compound & space group & case & functional & electronic density of states near the Fermi level (within about 0.4 eV) [states/eV per atom] \\
\hline
CoSi4 & P3_121, trigonal & iridium on the cobalt site, 1-in-6 replacement & GGA-PBEsol & 0.236 \\